Formula & System & Theory & Remark & Result \\
\hline
InGaZnO4 in the amorphous state & Ga atom (bonded to 4 O; 3.96 Å from the defect) at interstitial H (charge -1; as H on metal; nearest metals In at 1.9 Å, In at 2.2 Å, Ga at 2.6 Å, Ga at 2.6 Å and Zn at 2.8 Å) & r2SCAN & such values missed their lab check; a learned potential made the glass; usually not the lowest form at this charge & C_Q (e²qQ/h) of ⁷¹Ga 19.3 MHz; quadrupolar asymmetry 0.31 \\
amorphous indium gallium zinc oxide with an atomic ratio of In:Ga:Zn = 2:2:1 & Ga atom (bonded to 5 O at 1.87 to 2.09 Å), melt-quench model no. 3, without defects & LAK on r2SCAN geometries & such values missed their lab check; a learned potential made the glass & C_Q (e²qQ/h) of ⁷¹Ga -20.1 MHz \\
amorphous Ga2O3 & Ga atom (bonded to 5 O; 2.69 Å from the defect) at an O vacancy holding two H (charge +2; as one H on metal and a hydroxyl; the missing O was bonded to 3 Ga; nearest metals Ga at 1.8 Å, Ga at 1.8 Å, Ga at 2.6 Å, Ga at 3.1 Å and Ga at 3.5 Å) & HSE06 on r2SCAN geometries & such values missed their lab check; a learned potential made the glass & C_Q (e²qQ/h) of ⁷¹Ga 24.4 MHz \\
amorphous In-Ga-Zn oxide (In:Ga:Zn = 1:3:2) & Ga atom (bonded to 4 O at 1.79 to 1.84 Å), defect-free, quenched sample 5 & HSE06 on r2SCAN geometries & such values missed their lab check; a learned potential made the glass & C_Q (e²qQ/h) of ⁷¹Ga 11.7 MHz \\